When interstitial H near the interface of amorphous Hf0.5Zr0.5O2 on amorphous SiO2 (0.1 Å into the amorphous Hf0.5Zr0.5O2 from interface 1, bonded to 1 O at charge +1, bonded to 1 Hf at charge -1) is calculated with HISS (remark: one site in one model; shallow levels aren't counted; includes a wider rearrangement of the stack; its depth differs with its charge), the equilibrium trap charge state with EF at Ev of a-Hf₀.₅Zr₀.₅O₂ is 1 e and the q(EF = E_CBM), a-Hf₀.₅Zr₀.₅O₂ is -1 e.